Simulation summary

| formula | space group | system | method | result |
|---|---|---|---|---|
| W2SeTe3 | - | sheet, +0.75% uniaxial strain in its plane, at right angles to a shortest lattice vector | PBE | minimum optical phonon frequency ω_min at the Γ point (imaginary modes negative) 73.04 1/cm |
| Al3As2Sb | P3m1, No. 156 | +0.5% (0001) biaxial strain | r2SCAN | minimum optical phonon frequency ω_min at the Γ point (imaginary modes negative) 39.83 1/cm |
| AlB2-type WB2 | P6/mmm | - | MACE-MPA-0 (machine-learned potential) | minimum optical phonon frequency ω_min at the Γ point (imaginary modes negative) 294.8 1/cm |
| ScAlN2 | P3m1, No. 156 | - | r2SCAN | minimum optical phonon frequency ω_min at the Γ point (imaginary modes negative) 213.1 1/cm; mean high-frequency relative permittivity 5.393; mean long-wavelength refractive index 2.322; signed birefringence (nε − nω) -0.013 |